DFT results

compound, space group, theory, result
TaMn4Ir, F-43m, r²SCAN, CIE L* 82; redness (a*) 1; CIE b* 4; C* (CIELAB color) 4
Sr2Ca2Ga3, C2/m, r²SCAN, spectral extent of optical hyperbolicity 0.00 eV; avg. Im ε_inter for λ from 800 to 2500 nm 28
La3Au3Si2, Cmcm, r²SCAN, E_form -0.86 eV per atom
ScNb3C4, Cmmm, r²SCAN, λ at the reflectance dip 660 nm; reflectivity at the dip wavelength 33 %
Cu5Zn, C2/m, r²SCAN, unscreened Drude plasma frequency ħω_p 8.82 eV; lowest unscreened intraband plasma energy over electric-field directions 8.72 eV; first (lowest) plasmon energy 10.50 eV; LSPR quality factor −ε′/ε″ (λ = 633 nm) 2.6; solar absorptance of an opaque sample 17 %; luminous transmittance of a 10 nm thick film 45 %
ordered Ba0.75Sr0.25Al2, R3m, r²SCAN, incompressibility 46 GPa
Nb2CoRh, P4/mmm, r²SCAN, spectral extent of optical hyperbolicity 0.00 eV; avg. Im ε_inter for λ from 800 to 2500 nm 42
Bi2MgMnO6, R3, r²SCAN+U, ΘCW -13 K